Computed values

Compound  Space group  Case  Functional  Result
Si2 Ta1  P6_222  C40-type structure, fully relaxed shear deformation in the (0001)[-12-10] system  r2SCAN meta-GGA  Si–Si distance for the most elongated Si–Si neighbor pair under 17.5% shear strain 2.748 Å; Si–Si distance for the most elongated Si–Si neighbor pair under 20% shear strain 2.785 Å; Si–Si distance for the most elongated Si–Si neighbor pair under 20.5% shear strain 2.790 Å; Si–Si distance for the most elongated Si–Si neighbor pair under 21% shear strain 2.792 Å; Si–Si distance for the most elongated Si–Si neighbor pair under 21.4% shear strain 2.798 Å; Si–Si distance for the most elongated Si–Si neighbor pair under 21.9% shear strain 2.787 Å
Nb1 Si2  P6_222  C40 crystal, stretched in the [2-1-10] direction, cell otherwise free to relax  r2SCAN meta-GGA  length of the most stretched Si–Si bond at 12.5% tensile strain 3.226 Å; length of the most stretched Si–Si bond at 15% tensile strain 3.320 Å; length of the most stretched Si–Si bond at 17.5% tensile strain 3.426 Å; length of the most stretched Si–Si bond at 20% tensile strain 3.538 Å; length of the most stretched Si–Si bond at 22.5% tensile strain 3.652 Å